{"formula": "cubic Ba₆SnGeO₂", "sg": "Fm3̄m", "xc": "AM05", "elastic Debye temperature [K]": 233.0}
{"formula": "orthorhombic Ti₆CrGa₅", "sg": "Immm", "xc": "PBEsol", "elastic Debye temperature [K]": 418.5}
{"formula": "tetragonal SrCaCu₂O₄", "sg": "I4/mmm", "xc": "PET-OMAD-S (machine-learned potential)", "elastic Debye temperature [K]": 509.7}
{"formula": "Tl2HgSe2", "sg": "Pbam", "xc": "r2SCAN", "elastic Debye temperature [K]": 79.41}
{"formula": "Nb2W2Mo", "sg": "Fmm2", "xc": "PBEsol", "elastic Debye temperature [K]": 368.3}
{"formula": "monoclinic SnSi₈C", "sg": "Cm", "xc": "r2SCAN", "elastic Debye temperature [K]": 572.9}
{"formula": "Rh2Cu5", "sg": "C2/c", "xc": "PBEsol", "elastic Debye temperature [K]": 348.0}
{"formula": "BeHg2S3", "sg": "Cmc21", "xc": "PBEsol", "elastic Debye temperature [K]": 236.9, "hole mass (harmonic mean over directions) [m_e]": 0.295}
{"formula": "monoclinic HgIn₂PbBr₄", "sg": "C2/m", "xc": "SevenNet-l3i5 (machine-learned potential)", "remark": "doubtful: it relaxed to a cell whose proportions differ from the given one's by over 8%", "elastic Debye temperature [K]": 84.68}
{"formula": "tetragonal Au₂AgIn", "sg": "I4̄m2", "xc": "PBEsol", "elastic Debye temperature [K]": 175.4}
{"formula": "hexagonal Au₃Zn", "sg": "P6̄m2", "xc": "PBEsol", "elastic Debye temperature [K]": 171.4}
{"formula": "orthorhombic LaCo₂Ga₅", "sg": "Immm", "xc": "PBEsol", "elastic Debye temperature [K]": 328.8}
{"formula": "orthorhombic YSc₃O₆", "sg": "Pmn2₁", "xc": "r2SCAN", "elastic Debye temperature [K]": 514.8}
{"formula": "monoclinic La₅Ta₂O₁₂", "sg": "C2/m", "xc": "MACE-MPA-0 (machine-learned potential)", "elastic Debye temperature [K]": 348.1}
{"formula": "monoclinic Sc₂In₂GaN₅", "sg": "C2/m", "xc": "PBEsol", "elastic Debye temperature [K]": 614.8}
{"formula": "tetragonal Cd₂Hg₂ZnS₅", "sg": "I4̄m2", "xc": "PBEsol", "elastic Debye temperature [K]": 208.6}